| crystal | symmetry | method | formation enthalpy [eV atom⁻¹] |
|---|---|---|---|
| GaRhCaSr | No. 160 | r²SCAN+rVV10 | -0.5 |